Task: estimate the DFT (r2SCAN) result for monoclinic N2SSe2Y4 (space group C2/m) (300 K).
Answer: median phonon MFP for thermal transport 35 nm, median speed of heat-carrying phonons 2.6 km s⁻¹ and κ-weighted median phonon relaxation time 12 ps

Task: estimate the DFT (r2SCAN) result for tetragonal sodium iron arsenide (space group P4/nmm).
Answer: magnetic moment per atom 0.00 μB per atom

Q: What does DFT (r2SCAN) give for trigonal BaO6RhSb (space group P312)?
A: The phonon free energy Fph(50 K) is 65 meV atom⁻¹, the phonon free energy Fph(100 K) is 63 meV atom⁻¹, the phonon free energy Fph(200 K) is 52 meV atom⁻¹, the phonon free energy Fph(298 K) is 33 meV atom⁻¹, the phonon free energy Fph(600 K) is -59 meV atom⁻¹ and the phonon free energy Fph(1000 K) is -236 meV atom⁻¹.

Q: What does r²SCAN+rVV10 give for rhombohedral GdSe2Tl (space group R-3m) (600 K)?
A: The lattice thermal conductivity (kL) is 0.74 W/m-K, the lattice thermal conductivity without isotope scattering is 0.75 W/m-K, the lattice thermal conductivity of a polycrystal with 100 nm grains is 0.64 W/m-K, the phononic thermal diffusivity is 0.52 mm²/s, the isochoric heat capacity Cv is 1.42 MJ/(m³ K) and the anharmonic linewidth/frequency (heat-capacity-weighted, %) is 6.2.

Task: estimate the r²SCAN+rVV10 result for Sn4As3 (space group R-3m).
Answer: root-mean-square displacement of Sn along one axis at 0 K 0.042 Å and root-mean-square displacement of As along one axis at 0 K 0.044 Å

Q: What does r²SCAN+rVV10 and HSE06 give for monoclinic C6H4Cl2N2NiO (space group P2/c)?
A: The wavenumber of the highest-lying longitudinal polar phonon is 3227 1/cm.

Q: What does DFT (r2SCAN) give for triclinic Hf3O8Zr (space group P-1) (600 K)?
A: The wavenumber below which vibrational modes carry 50% of the heat current is 73 1/cm and the wavenumber below which vibrational modes carry 90% of the heat current is 382 1/cm.

Task: estimate the r²SCAN+rVV10 result for trigonal Sb2Sn2Te5 (space group P-3m1).
Answer: highest phonon frequency ω_max 162 1/cm, centroid of the phonon DOS 85 1/cm, first-moment Debye temperature 163 K, width of the widest forbidden frequency range between phonon bands 0 1/cm, zero-point vibrational energy 15.8 meV atom⁻¹ and specific heat cv at 298 K 0.198 J/g·K

Task: estimate the r²SCAN + spin-orbit coupling result for holes in YBiMg2O6 (space group R3) (remark: The holes are so heavy that they may hop rather than move in bands, which the calculation assumes).
Answer: Seebeck coefficient S at room temperature and doping concentration 1e+18 cm⁻³ 831 μV K⁻¹, Seebeck coefficient S at room temperature and doping concentration 1e+19 cm⁻³ 632 μV K⁻¹, Seebeck coefficient S at room temperature and doping concentration 1e+20 cm⁻³ 434 μV K⁻¹ and Seebeck coefficient S at room temperature and doping concentration 1e+21 cm⁻³ 236 μV K⁻¹

Task: estimate the r²SCAN+U result for monoclinic manganese(II) hydrogen sulfate (space group P21/c).
Answer: specific heat cv at 298 K 0.760 J/g·K

Task: estimate the r²SCAN + spin-orbit coupling result for hole carriers in vendidaite (Al2(SO4)(OH)3Cl·6H2O) (remark: The holes are so heavy that they may hop rather than move in bands, which the calculation assumes).
Answer: Seebeck coefficient S at room temperature and doping concentration 1e+18 cm⁻³ 757 μV K⁻¹, Seebeck coefficient S at room temperature and doping concentration 1e+19 cm⁻³ 559 μV K⁻¹, Seebeck coefficient S at room temperature and doping concentration 1e+20 cm⁻³ 360 μV K⁻¹ and Seebeck coefficient S at room temperature and doping concentration 1e+21 cm⁻³ 159 μV K⁻¹

Q: What does r²SCAN+U give for 4H-BaMn2O6Sr (300 K)?
A: The cubic-to-harmonic force ratio in percent at classical thermal displacements is 15, the four-phonon percentage of the total scattering rate of heat-carrying phonons is 14 and the off-diagonal contribution to lattice thermal conductivity in percent is 9.

Q: What does DFT (r2SCAN) give for orthorhombic AsFeP (space group Pmn21) (300 K)?
A: The median phonon MFP for thermal transport is 59 nm, the median speed of heat-carrying phonons is 3.5 km s⁻¹ and the κ-weighted median phonon relaxation time is 17 ps.

Q: What does r²SCAN+U give for trigonal BaCoO2 (space group P3121) (300 K)?
A: The frequency at 50% cumulative lattice thermal conductivity for 100 nm grains is 46 1/cm and the frequency at 90% cumulative lattice thermal conductivity for 100 nm grains is 142 1/cm.

Task: estimate the r²SCAN+rVV10 result for defect chalcopyrite cadmium gallium selenide (space group I-4) (600 K).
Answer: median phonon MFP for thermal transport 42 nm, median speed of heat-carrying phonons 1.9 km s⁻¹ and κ-weighted median phonon relaxation time 18 ps

Q: What does r²SCAN+rVV10 give for orthorhombic BaGa2S2Te2 (space group Cccm) (300 K)?
A: The median phonon MFP for thermal transport is 14 nm, the median speed of heat-carrying phonons is 1.6 km s⁻¹ and the κ-weighted median phonon relaxation time is 8.3 ps.